Computed values

a-In–Ga–Zn–O with cation ratio In:Ga:Zn = 1:1:4, Ga atom (bonded to 4 O; 3.60 Å from the defect) at an O vacancy (charge +2; the missing O was bonded to 2 In and 2 Zn; nearest metals Zn at 2.2 Å, Zn at 2.2 Å, Ga at 2.7 Å, In at 2.8 Å and In at 2.9 Å) by LAK on r2SCAN geometries (remark: such values missed their lab check; a learned potential made the glass) => ⁷¹Ga quadrupole coupling constant (C_Q) -28.2 MHz
H$_{2}$O(ads) → OH(ads) + H(ads) on Mo(321) at a PhEt precoverage of 1.2 nm⁻², 1.67 nm² cell, PhEt: ethylbenzene by harmonic transition-state theory on optB88-vdW//rev-vdW-DF2 (remark: the same calculation in rev-vdW-DF2 missed its lab check on clean surfaces' barriers) => log10(k$_{1}$/s⁻¹), forward step, T = 200 °C 10.0, log10(k$_{1}$/s⁻¹), forward step, T = 300 °C 10.5, log10(k$_{1}$/s⁻¹), forward step, T = 400 °C 10.9, log10 k$_{b}$ (s⁻¹ per site, unit coverages) at 300 °C -5.6
O vacancy near the amorphous HfO$_{2}$/amorphous SiO$_{2}$ interface, 2.9 Å into the amorphous HfO2 from interface 2, total charge +1, reaction: H in the O vacancy → the vacancy + H on a nearby anion by r2SCAN + transition-state theory with a kT/h prefactor (remark: one path at one site in one model; not checked against measurements) => log10(k$_{f}$/s⁻¹) with zero-point energy correction at 125 °C -29.1, log10(k$_{f}$/s⁻¹) with zero-point energy correction at 400 °C -11.7
interstitial O in amorphous In-Ga oxide (In:Ga = 1:1), at a site where it rests at charge 0 as a peroxide ion, with O bonded to Ga at 1.94 Å, In at 2.27 Å, and O bonded to Ga at 1.89 Å, Ga at 2.07 Å by HSE06 (remark: a learned potential made the glass; not checked against measurements, and a related check on crystals missed; the RPA puts such levels lower in energy; one site in one model) => transition level (2−/0) below E$_{c}$ 0.62 eV
wurtzite AlN [P6$_{3}$mc], substitutional beryllium impurity at the aluminum site complexed with a substitutional magnesium impurity at the aluminum site, charge 0, spin 1, about C1 symmetry, nucleus: Be with 3 N at 1.68 to 1.70 Å, part of the defect, 2.58 Å from the atom with the most spin by HSE06 => N$_{p}$↑ − N$_{p}$↓ in the atom's PAW sphere -0.006 electrons
amorphous gallium-zinc oxide (1:5 Ga:Zn), O atom (bonded to 4 Zn; 3.96 Å from the defect) at interstitial H (charge -1; as H on metal; nearest metals Zn at 1.7 Å, Zn at 1.8 Å, Zn at 2.8 Å, Zn at 3.3 Å and Zn at 3.4 Å) by HSE06 on r2SCAN geometries (remark: such values missed their lab check; a learned potential made the glass; usually not the lowest form at this charge) => ¹⁷O C_Q -2.38 MHz
the reactant complex of the gas-phase ligand exchange HfH3Cl + AlH3 → HfH4 + AlH2Cl, singlet by ωB97M-V//ωB97X-D3(BJ) (remark: not checked against measurements) => enthalpy change from the free reactants at 298 K -173.0 kJ/mol
cuprite Cu$_{2}$O, substitutional nitrogen impurity at the oxygen site complexed with a substitutional zinc impurity at the copper site, charge 0, atom: N with 3 Cu at 1.82 Å and 1 Zn at 1.83 Å, part of the defect by r2SCAN ΔSCF (remark: such values missed their lab check) => N 1s binding energy minus that of nitrogen substituting for oxygen in charge state -1 0.92 eV, N 1s BE shift due to initial-state effects, relative to the N-on-O defect at q = -1 0.88 eV, final-state contribution to the N 1s core-level shift relative to N on the O site in charge state -1 0.04 eV
HfO$_{2}$(001) (monoclinic, aminated, 3.8 bridging NH$_{2}$ + 3.8 bridging OH per nm²), F atom (bonded to C; one of 6 alike) of intact adsorbed hexafluoroacetylacetone (enol), surface coverage 0.95 nm⁻² by HSE06 ΔSCF on r2SCAN+rVV10 geometries (remark: not checked against measurements; the surface is metastable, as it has a lower form; at best metastable, as a reacted form is lower; a bond of the surface opens) => ΔE$_{B}$(F 1s) vs. F bonded to C in gas-phase Hhfac, mean of 6 alike atoms -1.88 eV
the aqueous cleavage of the Ge-O bond of GeF3-OSi(OH)3 (a cluster model of a silicate of Ge) by OH⁻, 3 further explicit waters, etchant at 1 mol/L, associative path by ωB97M-V/C-PCM//B3LYP-D4 (remark: this method missed its lab check; no saddle was found, so a constrained structure stands in for it) => first transition-state free energy referenced to the reactants at infinite separation (germanium–oxygen bond formation, 25 °C) -27.7 kJ/mol
ligand redistribution RhF$_{6}$(g) + SiCl$_{4}$(g) → RhClF$_{5}$(g) + SiCl$_{3}$F(g) by r2SCAN-D4//ωB97X-D3(BJ) (remark: not checked against measurements) => molar reaction enthalpy Δ$_{r}$H at T = 298 K -82.8 kJ/mol
aqueous cleavage of the Si-H bond of Si-H at a corner of a ten-atom cage cut from silicon and capped with H, as on a (111) face (a cluster model of silicon) by HF2⁻ with NH4⁺, with 3 extra waters treated explicitly, 1 mol L⁻¹ preassembled etchant, direct pathway involving no adduct by ωB97M-V/SMD//B3LYP-D4 (remark: this method missed its lab check) => Gibbs free energy of the reactant complex relative to the separated reactants at 25 °C 29.7 kJ/mol, free energy barrier measured from the isolated reactants at 25 °C for forming Si–F and breaking Si–H with H transfer 125.2 kJ/mol, ΔG of the product complex vs. separated reactants (25 °C) -7.7 kJ/mol
a-In–Ga–Zn–O with cation ratio In:Ga:Zn = 3:2:1, O atom (of a hydroxyl; neighbours Ga at 1.85 Å (which has 4 O), Zn at 2.18 Å (5 O); H at 0.972 Å; 0.97 Å from the defect) at interstitial H (charge +1; as a hydroxyl; nearest metals Ga at 2.4 Å, Zn at 2.5 Å, Ga at 3.1 Å, In at 3.2 Å and Zn at 3.7 Å), broadening width 1 eV, energies corrected to reproduce the experimental peak in ZnO by r2SCAN with half a core hole (remark: not checked against measurements; a learned potential made the glass) => σ$_{abs}$ at the only O K-edge peak 1.42 Mb
adsorbate-free Co(0001), reacted SiI4 (split into Si (on Co) and 4 × I (on Co)), surface coverage 1.19 nm⁻² by r2SCAN on r2SCAN+rVV10 geometries (remark: other products may be lower) => work function of the adsorbate-covered surface 4.49 eV
amorphous InGaZnO4 (cooled at 3 K/ps), O atom (bonded to 2 In and 1 Ga; to 3 In and 1 Ga without the defect; 3.73 Å from the defect) at interstitial H (charge -1; as a hydroxyl; nearest metals Zn at 2.5 Å, In at 2.5 Å, Zn at 2.5 Å, In at 2.6 Å and Zn at 2.6 Å) by HSE06 on r2SCAN geometries (remark: such values missed their lab check; a learned potential made the glass; it may ionize in a larger cell; metals trap two of the electrons, and in HSE06 such forms are almost never as stable as charge +1; includes a lasting rearrangement of the glass) => ¹⁷O C_Q 4.09 MHz
layered hexagonal (held flat) AlN with Fe on 16.7% of the cation sites, stress-free, one quasi-random Al40Fe8N48 cell by HSE06 on r2SCAN+rVV10 geometries (remark: not checked against measurements; an electronic state is unsure) => VBM relative to wurtzite, aligned at the anions 1.26 eV, conduction band minimum relative to that of the wurtzite phase, anion-aligned -0.60 eV
a-In–Ga–Zn–O with cation ratio In:Ga:Zn = 10:1:1, Ga atom (bonded to 4 O; 3.32 Å from the defect) at interstitial H (charge -1; as H on metal; nearest metals In at 1.8 Å, Zn at 2.7 Å, In at 2.9 Å, In at 3.3 Å and Ga at 3.3 Å) by LAK on r2SCAN geometries (remark: such values missed their lab check; a learned potential made the glass; the structure isn't a minimum in HSE06; usually not the lowest form at this charge) => ⁷¹Ga quadrupole coupling constant (C_Q) 12.9 MHz
hydroxylated α-Al$_{2}$O$_{3}$(0001) slab carrying 15.3 bridging OH groups per square nanometre, reaction O-H* + (O)2GaEt* → (O)3Ga* + C2H6 (later ligand exchange; following O-H* + GaEt3 → O-GaEt2* + C2H6 and then O-H* + O-GaEt2* → (O)2GaEt* + C2H6; the grafted Ga is bonded to two O and one OH of the surface), periodic cell with a 1.37 nm² cross section by RPBE//r2SCAN+rVV10 (remark: r2SCAN+rVV10 missed its lab check on barriers) => activation energy 1.65 eV, reverse barrier height measured from the adsorbed product state 1.37 eV
α-cristobalite SiO2(101) with 4.9 single silanols per nm², reaction O-Si(SiCl3)(OH)2* + H2O → O-Si(OH)3* + SiHCl3 (co-reactant's ligand exchange; following O-H* + Si2Cl6 → O-Si(SiCl3)Cl2* + HCl and then O-Si(SiCl3)Cl2* + H2O → O-Si(SiCl3)Cl(OH)* + HCl and then O-Si(SiCl3)Cl(OH)* + H2O → O-Si(SiCl3)(OH)2* + HCl; the grafted Si is bonded to one O of the surface; SiCl3 = trichlorosilyl), 1.63 nm² cell by RPBE//r2SCAN+rVV10 (remark: not checked against measurements) => pre-reaction adsorption energy (negative = energetically favorable) -0.44 eV, reaction energy with reactants and products at infinite separation -1.07 eV, net energy change from isolated reactants to isolated products at the most favorable site examined -1.12 eV, energy change on going from infinitely separated reactants to surface-bound products, before any desorb -0.81 eV, E$_{des}$ of the gas-phase product -0.26 eV
the aqueous cleavage of the Ge-Si bond of GeH2(SiH3)-SiH3 (a cluster model of SiGe) by water, 4 further explicit waters, in pure water, direct path with no adduct by r2SCAN-D4/SMD//B3LYP-D4 (remark: this method missed its lab check) => Gibbs free energy of the reactant complex relative to the separated reactants at 25 °C 24.3 kJ/mol, Gibbs energy with respect to the infinitely separated reactants of the intermediate with the bond cleaved and a new group attached to the centre at 25 °C 187.5 kJ/mol, ΔG of the product complex vs. separated reactants (25 °C) 35.7 kJ/mol
solid La(C12H19)3 (C12H19 has SMILES Cc1c(C)c(C)[c-](C(C)C)c1C), molecular solid, C2/c, 4 f.u. per primitive cell by r2SCAN+rVV10//rev-vdW-DF2 (remark: the same calculation in rev-vdW-DF2 missed its lab check on differences between like compounds) => E$_{sub}$ (no ZPE or thermal corrections) 184.7 kJ/mol, sublimation enthalpy at 298 K from the static energy with a −2RT correction 179.7 kJ/mol
the reaction ScSi(s) + SiHCl3(g) → ScCl3(s) + 2 Si(s) + 1/2 H2(g) by r2SCAN+rVV10//rev-vdW-DF2 (remark: not checked against measurements) => ZPE-uncorrected reaction energy (electronic energies only) -3.02 eV, ΔG$_{rxn}$ (200 °C, each gas at 1 bar) -2.43 eV, ΔG$_{rxn}$ (300 °C, each gas at 1 bar) -2.31 eV, ΔG$_{rxn}$ (400 °C, each gas at 1 bar) -2.20 eV
OH⁻ etching of the Si-H bond of the Si(CH$_{3}$)$_{3}$-H cluster (model for H-rich SiC or SiCO) in water, 3 additional explicit water molecules, 1 M etchant, associative mechanism by DLPNO-CCSD(T)/CBS//B3LYP-D4 plus ωB97M-V/SMD solvation (remark: this method missed its lab check) => Gibbs free energy of the reactant complex relative to the separated reactants at 25 °C 33.2 kJ/mol, first transition-state free energy referenced to the reactants at infinite separation (silicon–oxygen bond formation, 25 °C) 83.5 kJ/mol, Gibbs free energy at 25 °C of adduct intermediate Int1 referenced to the infinitely separated reactants 71.6 kJ/mol, Gibbs free energy change ΔG on going from the separated reactants to the second TS (Si–H scission) at 25 °C 85.4 kJ/mol, ΔG of the second intermediate vs. separated reactants (bond broken, new group bound to the center, 25 °C) 38.6 kJ/mol, ΔG of the product complex vs. separated reactants (25 °C) -74.0 kJ/mol
a-In–Ga–Zn–O with cation ratio In:Ga:Zn = 2:1:2, Zn atom (with a share of the trapped electrons; neighbours O at 2.10, 2.13, 2.15 and 2.27 Å; nearest metal Ga at 2.61 Å; 1.92 Å from the defect) at an O vacancy (charge 0; the missing O was bonded to 2 Ga and 1 Zn; nearest metals Ga at 1.3 Å, Zn at 1.9 Å, Ga at 2.7 Å, Zn at 2.8 Å and In at 3.4 Å) by HSE06 on r2SCAN geometries (remark: such values missed their lab check; a learned potential made the glass; includes a lasting rearrangement of the glass; the sign means little, as η is near 1) => C_Q(⁶⁷Zn) -11.6 MHz, quadrupolar asymmetry parameter η$_{Q}$ 0.98